Formula & System & Theory & Remark & Calculated mean energy of the Ti d level in the gap (above the valence band edge) [eV] & Calculated bottom of the Ti d level in the gap (above the valence band edge) [eV] & Calculated top of the Ti d level in the gap (above the valence band edge) [eV] & Filling of the Ti d level in the gap [%] & Share on Ti of the Ti d level in the gap [%] \\
\hline
rutile GeO2 (P42/mnm) with Ti at 6.25% of the Ge positions and a dopant density of 2.2 × 10²¹ /cm³ & neutral dopants in a periodic supercell, undoped r2SCAN lattice parameters, without SOC & r²SCAN & not checked against measurements & 2.71 & 2.63 & 2.77 & 0.0 & 85 \\